Computed values

copper (Cu) (Fm-3m, cubic), interstitial F at the dislocation whose line lies at 60° to its 1/2⟨110⟩ Burgers vector, b = 1/2⟨110⟩, line direction ⟨110⟩, slip plane (111), defect spacing of 7.6 Å along the line by PBEsol => shortest bond length of F at the dislocation core 1.97 Å, Löwdin atomic charge of F at the dislocation core -0.64 e, core-centre distance of the minimum-energy site 2.4 Å, Voronoi excess volume of its most favourable core site before segregation 3.7 %
molybdenum (Mo) (Im-3m, cubic), F_i at the pure screw dislocation, b = (1/2)⟨111⟩,, b = 1/2⟨111⟩, ξ ∥ ⟨111⟩, defect repeated periodically every 8.1 Å along the line by PBEsol => d_NN(F) in the bulk 2.02 Å, Löwdin atomic charge on F (bulk) -0.32 e